At the r2SCAN+rVV10 level, Ba₂InAsTe₅ [Cmc2₁] shows a quadrupole coupling size (As) of 66.8 MHz and a highest NQR line (As) of 34.7 MHz.
According to DFT (r2SCAN), SrZrPd₂Sb₂ [P3̄m1] has a quadrupole coupling size (Zr) of 23.9 MHz, a highest NQR line (Zr) of 7.17 MHz, a field gradient Vzz (Pd) of 2.49 ×10²¹ V/m², a field gradient's asymmetry (Pd) of 0.00, a quadrupole coupling size (Pd) of 39.8 MHz and a highest NQR line (Pd) of 11.9 MHz.
At the DFT (r2SCAN) level, GdScO₃ [R3̄c] shows a quadrupole coupling size (Sc) of 10.2 MHz, a highest NQR line (Sc) of 2.20 MHz, a field gradient Vzz (O) of 2.90 ×10²¹ V/m², a field gradient's asymmetry (O) of 0.35, a quadrupole coupling size (O) of 1.79 MHz and a highest NQR line (O) of 0.526 MHz.
At the r2SCAN+rVV10 level, SrScAs [I4/mmm] shows a quadrupole coupling size (Sc) of 19.3 MHz, a highest NQR line (Sc) of 3.85 MHz, a field gradient Vzz (As) of -0.15 ×10²¹ V/m², a field gradient's asymmetry (As) of 0.00, a quadrupole coupling size (As) of 1.10 MHz and a highest NQR line (As) of 0.551 MHz.
According to DFT (r2SCAN), Pd₃Bi₂As₂ [P2₁/c] has a quadrupole coupling size (As) of 90.6 MHz and a highest NQR line (As) of 46.6 MHz.
According to DFT (r2SCAN), Ca₂MgAg₃ [P6₃/mmc] has a quadrupole coupling size (Mg) of 1.89 MHz, a highest NQR line (Mg) of 0.566 MHz, a field gradient Vzz (Ag) of 4.94 ×10²¹ V/m² and a field gradient's asymmetry (Ag) of 0.91.
At the DFT (r2SCAN) level, LaScIn [P4/nmm] shows a quadrupole coupling size (Sc) of 5.78 MHz, a highest NQR line (Sc) of 1.24 MHz, a field gradient Vzz (In) of 7.13 ×10²¹ V/m², a field gradient's asymmetry (In) of 0.00, a quadrupole coupling size (In) of 133 MHz and a highest NQR line (In) of 22.2 MHz.
According to DFT (r2SCAN), ScRu₆Ge₆ [P6/mmm] has a quadrupole coupling size (Ru) of 51.1 MHz and a highest NQR line (Ru) of 13.7 MHz.
At the r2SCAN+rVV10 level, CsKZnCl₄ [P2₁/m] shows a quadrupole coupling size (K) of 1.83 MHz, a highest NQR line (K) of 1.04 MHz, a field gradient Vzz (Zn) of 1.41 ×10²¹ V/m², a field gradient's asymmetry (Zn) of 0.57, a quadrupole coupling size (Zn) of 4.17 MHz and a highest NQR line (Zn) of 1.18 MHz.
At the DFT (r2SCAN) level, Ba₂Pt₆AlSi [R3̄m] shows a quadrupole coupling size (Al) of 16.4 MHz, a highest NQR line (Al) of 4.93 MHz, a field gradient Vzz (Si) of 4.24 ×10²¹ V/m² and a field gradient's asymmetry (Si) of 0.00.
At the r2SCAN+rVV10 level, K₂MgZn₂Se₄ [C2/m] shows a quadrupole coupling size (Mg) of 11.3 MHz, a highest NQR line (Mg) of 3.37 MHz, a field gradient Vzz (Zn) of -3.47 ×10²¹ V/m², a field gradient's asymmetry (Zn) of 0.49, a quadrupole coupling size (Zn) of 10.2 MHz and a highest NQR line (Zn) of 2.94 MHz.
At the DFT (r2SCAN) level, Sr₂MgAg₃Ge₄ [P4̄m2] shows a quadrupole coupling size (Mg) of 2.10 MHz and a highest NQR line (Mg) of 0.631 MHz.